DFT results

[PET-OMat-S (machine-learned potential)] tetragonal Sr2HfTiO6 (No. 123), at 15 GPa: cell volume per atom = 12.2 Å³/atom
[r²SCAN+D4] orthorhombic CdSe5 (No. 31): calculated minimum direct band gap = 0.658 eV
[HSE06@PBE] trigonal InAlN2 (No. 156), on the lattice of GaAlN2: calculated energy band gap = 2.09 eV [measured: Al0.5In0.5N (alloy, wurtzite, P63mc): optical gap = 2.56 eV (film, sputtered on sapphire, degenerate n-type 10^20-10^21 cm-3, Burstein-Moss shifted)]
[GGA-PBEsol] rhombohedral TaNb3C4 (No. 166): elastic modulus C33 = 563.9 GPa, elastic modulus C44 = 261.1 GPa, VRH Poisson's ratio = 0.224, longitudinal sound velocity vl (polycrystalline) = 8.051 km/s, transverse sound velocity vt of the polycrystalline aggregate = 4.804 km/s, Debye temperature (elastic) = 711.9 K
[SevenNet-0 (machine-learned potential)] tetragonal La2RuAlO6 (No. 123): B0 = 192 GPa
[rev-vdW-DF2] monoclinic Sn4S4Se3Te (No. 6): cell volume per atom = 25.4 Å³/atom
[LDA] orthorhombic Ag5BiS4 (No. 36) (remark: doubtful: it includes the strain energy of another functional's geometry): formation energy from the elements = -0.14 eV atom⁻¹
[LDA] In2AlSb3 (I-4m2) (remark: doubtful: it includes the strain energy of another functional's geometry): formation energy from the elements = -0.10 eV atom⁻¹
[PET-OMat-S (machine-learned potential)] Hg2ZnSe3 (C2): modulus of rigidity (Hill average) = 8.50 GPa, VRH Young's modulus = 21.20 GPa, VRH Poisson's ratio = 0.246, longitudinal sound velocity vl (polycrystalline) = 1.880 km/s, transverse sound velocity vt of the polycrystalline aggregate = 1.091 km/s, Debye temperature (elastic) = 119.8 K
[GGA-PBE] cubic MnHg (No. 221), on the lattice of MnZn: magnetic moment per atom = 1.35 μB/atom
[GGA-PBE] In2ScAlN4 (Cm), +1% uniaxial strain along [100]: strain energy Es = 0.709 meV/atom, uniaxial stress (tension positive) = 1.630 GPa
[GGA-PBEsol] ZnSe (P63mc), on the lattice of ZnS: elastic modulus C33 = 186.6 GPa, elastic modulus C44 = 17.88 GPa